Calculated properties

At the r2SCAN+SOC level, YPd3Au4 (Immm) (remark: doubtful: it includes the strain energy of another functional's geometry) shows an E_form of -0.50 eV atom⁻¹. According to GGA-PBEsol, Ga2SrO4 (Fd-3m) has an E_form of -2.10 eV atom⁻¹. At the optPBE-vdW level, Rh2CoFeAs4 (Cc) (remark: doubtful: it includes the strain energy of another functional's geometry) shows an E_form of -0.27 eV atom⁻¹. According to MACE-MPA-0 (machine-learned potential), TiInK2Cl6 (R-3) has an E_form of -1.71 eV atom⁻¹. At the optB88-vdW level, CuPt3Y2 (P63/mmc) (remark: doubtful: it includes the strain energy of another functional's geometry) shows an E_form of -1.02 eV atom⁻¹. At the MACE-MPA-0 (machine-learned potential) level, AlGeTe3 (Cmc21) (remark: doubtful: it includes the strain energy of another functional's geometry) shows an E_form of -0.22 eV atom⁻¹. At the r2SCAN+D4 level, Bi5SbTe9 (Cm) (remark: doubtful: it includes the strain energy of another functional's geometry) shows an E_form of -0.24 eV atom⁻¹. According to r²SCAN, Hf2TiPt2NiAl3 (Amm2) has an E_form of -0.92 eV atom⁻¹. According to GGA-PBEsol, Ni2Fe (I4/mmm) has an E_form of -0.04 eV atom⁻¹. At the MACE-MPA-0 (machine-learned potential) level, Ga2FeY8 (C2/m) shows an E_form of -0.20 eV atom⁻¹. At the r2SCAN+rVV10 level, MoCaO4 (I41/amd) shows an E_form of -2.74 eV atom⁻¹. Measurements on MoCaO4 (I41/a) find a formation enthalpy of -1541.4 kJ/mol (single crystal, 298 K). At the SOGGA level, NbLuSr2O6 (P21/c) (remark: doubtful: it includes the strain energy of another functional's geometry) shows an E_form of -3.15 eV atom⁻¹.